First-principles data

When δ-yttrium dihydride (Fm3̄m) is calculated with r2SCAN, the total magnetic moment per atom is 0.00 Bohr magnetons per atom.

We ran r2SCAN+rVV10 on Al₁₀Sr₂Rb₃Ge₂ (I4/mmm) and found that its total magnetic moment per atom is 0.00 Bohr magnetons per atom.

We ran r2SCAN on Nb₂LiO₄ (P3̄m1) and found that its total magnetic moment per atom is 0.00 Bohr magnetons per atom.

When Cu₄Sr₇S₄ (P3̄m1) is calculated with PBE, the total magnetic moment per atom is 0.00 Bohr magnetons per atom.

When AgPdBa₂ (Fm3̄m) is calculated with r2SCAN+rVV10, the total magnetic moment per atom is 0.00 Bohr magnetons per atom.

We ran r2SCAN on Be₅Sc (P6/mmm) and found that its total magnetic moment per atom is 0.00 Bohr magnetons per atom.

We ran r2SCAN on Ca3Zr2Ta2N8 (C2) and found that its total magnetic moment per atom is 0.00 Bohr magnetons per atom.

We ran r2SCAN+rVV10 on AgBaAs (P4/nmm) and found that its total magnetic moment per atom is 0.00 Bohr magnetons per atom.

When PdBiTe (P2₁3) is calculated with r2SCAN, the total magnetic moment per atom is 0.00 Bohr magnetons per atom.

We ran r2SCAN on MgSrS₂ (R3̄m) and found that its total magnetic moment per atom is 0.00 Bohr magnetons per atom.

When SnPd₇S (Amm2) is calculated with PBEsol, the total magnetic moment per atom is 0.00 Bohr magnetons per atom.

We ran r2SCAN on La2PdAu (Amm2) and found that its total magnetic moment per atom is 0.00 Bohr magnetons per atom.

When SnHfS₃ (Pnma) is calculated with r2SCAN+rVV10, the total magnetic moment per atom is 0.00 Bohr magnetons per atom.

We ran r2SCAN+rVV10 on TaUO₅F (P2₁/m) and found that its total magnetic moment per atom is 0.00 Bohr magnetons per atom.

When Cd₂SO₆H₂ (C2/c) is calculated with r2SCAN, the total magnetic moment per atom is 0.00 Bohr magnetons per atom.

We ran r2SCAN on FePS (P2₁/c) and found that its total magnetic moment per atom is 0.00 Bohr magnetons per atom.